Si vacancy near the interface of SiO2 on Si(001) under 1.5% biaxial tension, 7.6 Å into the Si from interface 1, at a site bonded to 4 Si by r2SCAN (remark: one site in one model; one charge is only metastable; the defect moves or rebonds away from this site; the same calculation in HSE06 missed its lab check) -> thermodynamic transition level ε(-1/-2) relative to the Si valence band maximum 0.76 eV
a-SiO2 surface at a coverage of 4.1 OH/nm², band of the antisymmetric C-H stretch of CH2 bonded to C and N (2 modes per cell) at the reacting site before the step O-H* + O-Hf(NEtMe)3* → (O)2Hf(NEtMe)2* + HNEtMe (earlier: Hf(NEtMe)4 binds at O-H and loses NEtMe as HNEtMe), 1.5 nm² cell by rev-vdW-DF2 (remark: one small patch, and a learned potential made the glass) -> ⟨d⟩ of the stretching bonds 1.111 Å
amorphous InGaZnO4 (cooled at 270 K/ps), O atom (bonded to 2 Ga and 1 Zn at 1.89 to 2.02 Å), defect-free, quenched sample 8 by HSE06 on r2SCAN geometries (remark: such values missed their lab check; a learned potential made the glass) -> ¹⁷O quadrupole coupling C_Q (eQV_zz/h) 5.09 MHz
amorphous oxide with a metal composition of In:Ga:Zn = 2:1:3, O atom (neighbours In at 2.00 Å (which has 6 O), In at 2.10 Å (6 O), In at 2.10 Å (5 O); 3.4 Å from the defect) at an O vacancy (charge 0; the missing O was bonded to 2 In and 2 Zn; nearest metals Zn at 1.6 Å, In at 1.7 Å, In at 2.4 Å, Zn at 2.4 Å and Zn at 3.7 Å) by LAK on r2SCAN geometries (remark: such values missed their lab check; a learned potential made the glass) -> ¹⁷O quadrupole coupling C_Q (eQV_zz/h) 4.54 MHz, electric-field-gradient (EFG) asymmetry η 0.39